Compound	Space group	Case	Theory	Result
Mg$_{2}$ZnTeO$_{6}$	R3	at 300 K	r²SCAN	cubic forces at classical thermal displacements percent of harmonic 14; four phonon percent of heat carrying phonons scattering 11; tunnelling percent of conductivity 3
CuIn4SnS8	R3m	at 300 K	r²SCAN	cubic forces at classical thermal displacements percent of harmonic 21; four phonon percent of heat carrying phonons scattering 11; tunnelling percent of conductivity 10
SiS$_{2}$ (silicon(IV) sulfide)	Pna2$_{1}$	at 300 K	r²SCAN	cubic forces at classical thermal displacements percent of harmonic 15; four phonon percent of heat carrying phonons scattering 14; tunnelling percent of conductivity 2
perovskite YGaO$_{3}$	Pnma	at 600 K	r²SCAN	cubic forces at classical thermal displacements percent of harmonic 20; four phonon percent of heat carrying phonons scattering 10; tunnelling percent of conductivity 23
K$_{6}$CoS$_{4}$	P6$_{3}$mc	at 300 K	r2SCAN+rVV10	cubic forces at classical thermal displacements percent of harmonic 26; four phonon percent of heat carrying phonons scattering 7; tunnelling percent of conductivity 15
YAuO$_{3}$	P2$_{1}$/m	at 300 K	r²SCAN	cubic forces at classical thermal displacements percent of harmonic 15; four phonon percent of heat carrying phonons scattering 4; tunnelling percent of conductivity 1
AlIrF6	R-3	at 600 K	r²SCAN	cubic forces at classical thermal displacements percent of harmonic 23; four phonon percent of heat carrying phonons scattering 11; tunnelling percent of conductivity 6
Ca$_{2}$CuRh$_{3}$O$_{8}$	Cm	at 300 K	r²SCAN	cubic forces at classical thermal displacements percent of harmonic 17; four phonon percent of heat carrying phonons scattering 5; tunnelling percent of conductivity 2
In$_{4}$Te$_{3}$ (tetraindium tritelluride)	Pnnm	at 300 K	r2SCAN+rVV10	cubic forces at classical thermal displacements percent of harmonic 24; four phonon percent of heat carrying phonons scattering 17; tunnelling percent of conductivity 17
BiCrGeO$_{6}$	P4$_{2}$nm	at 600 K	r2SCAN+U	cubic forces at classical thermal displacements percent of harmonic 18; four phonon percent of heat carrying phonons scattering 7; tunnelling percent of conductivity 7
Cu$_{3}$MnSe$_{4}$	I$\bar{4}$2m	at 300 K	r²SCAN	cubic forces at classical thermal displacements percent of harmonic 30; four phonon percent of heat carrying phonons scattering 27; tunnelling percent of conductivity 3
Na2PdP2O7	C2/c	at 600 K	r²SCAN	cubic forces at classical thermal displacements percent of harmonic 19; four phonon percent of heat carrying phonons scattering 28; tunnelling percent of conductivity 43
Gd$_{6}$BiO$_{12}$	R$\bar{3}$	at 600 K	r²SCAN	cubic forces at classical thermal displacements percent of harmonic 25; four phonon percent of heat carrying phonons scattering 8; tunnelling percent of conductivity 19
δ-gallium monoselenide	-	at 300 K	r2SCAN+rVV10	cubic forces at classical thermal displacements percent of harmonic 17; four phonon percent of heat carrying phonons scattering 9; tunnelling percent of conductivity 0.00
BaCaS$_{2}$	R$\bar{3}$m	at 300 K	r2SCAN+rVV10	cubic forces at classical thermal displacements percent of harmonic 18; four phonon percent of heat carrying phonons scattering 7; tunnelling percent of conductivity 2
UVSe$_{3}$	Pnma	at 600 K	r²SCAN	cubic forces at classical thermal displacements percent of harmonic 25; four phonon percent of heat carrying phonons scattering 25; tunnelling percent of conductivity 22
MnPd2	Pnma	at 600 K	r²SCAN	cubic forces at classical thermal displacements percent of harmonic 26; four phonon percent of heat carrying phonons scattering 13; tunnelling percent of conductivity 16
KCuS	Pnma	at 300 K	r2SCAN+rVV10	cubic forces at classical thermal displacements percent of harmonic 25; four phonon percent of heat carrying phonons scattering 21; tunnelling percent of conductivity 9
AlCrRhO$_{6}$	P4$_{2}$nm	at 300 K	r²SCAN	cubic forces at classical thermal displacements percent of harmonic 13; four phonon percent of heat carrying phonons scattering 3; tunnelling percent of conductivity 2
SnV$_{3}$O$_{8}$	P1	at 300 K	r2SCAN+U	cubic forces at classical thermal displacements percent of harmonic 15; four phonon percent of heat carrying phonons scattering 2; tunnelling percent of conductivity 4
Ag$_{2}$InBS$_{4}$	I$\bar{4}$	at 300 K	r²SCAN	cubic forces at classical thermal displacements percent of harmonic 19; four phonon percent of heat carrying phonons scattering 30; tunnelling percent of conductivity 20
spinel MgRh2O4	Fd-3m	at 300 K	r²SCAN	cubic forces at classical thermal displacements percent of harmonic 14; four phonon percent of heat carrying phonons scattering 3; tunnelling percent of conductivity 1
ordered Ba0.5Ca0.5O	Pnma, orthorhombic	at 600 K	r²SCAN	cubic forces at classical thermal displacements percent of harmonic 23; four phonon percent of heat carrying phonons scattering 15; tunnelling percent of conductivity 24
HgCrO$_{4}$ (mercury(II) chromate)	Cmcm	at 300 K	r²SCAN	cubic forces at classical thermal displacements percent of harmonic 15; four phonon percent of heat carrying phonons scattering 27; tunnelling percent of conductivity 26
SrZn$_{2}$P$_{2}$	P$\bar{3}$m1	at 300 K	r²SCAN	cubic forces at classical thermal displacements percent of harmonic 21; four phonon percent of heat carrying phonons scattering 11; tunnelling percent of conductivity 1
Ag2CuTaTe4	P-42m	at 600 K	r2SCAN+rVV10	cubic forces at classical thermal displacements percent of harmonic 29; four phonon percent of heat carrying phonons scattering 27; tunnelling percent of conductivity 5
half-Heusler LuNiSb	-	at 300 K	r²SCAN	cubic forces at classical thermal displacements percent of harmonic 14; four phonon percent of heat carrying phonons scattering 6; tunnelling percent of conductivity 0.00
β-oxovanadium(V) phosphate	Pnma	at 600 K	r²SCAN	cubic forces at classical thermal displacements percent of harmonic 19; four phonon percent of heat carrying phonons scattering 20; tunnelling percent of conductivity 26
GdMoO$_{4}$F	P2$_{1}$/c	at 600 K	r²SCAN	cubic forces at classical thermal displacements percent of harmonic 20; four phonon percent of heat carrying phonons scattering 32; tunnelling percent of conductivity 39
InBr3	C2/m	at 600 K	r2SCAN+rVV10	cubic forces at classical thermal displacements percent of harmonic 28; four phonon percent of heat carrying phonons scattering 20; tunnelling percent of conductivity 19
Mg14NiMnO16	P4/mmm	at 600 K	r2SCAN+U	cubic forces at classical thermal displacements percent of harmonic 18; four phonon percent of heat carrying phonons scattering 9
Ga$_{2}$Te$_{2}$Se	Cc	at 600 K	r2SCAN+rVV10	cubic forces at classical thermal displacements percent of harmonic 26; four phonon percent of heat carrying phonons scattering 25; tunnelling percent of conductivity 10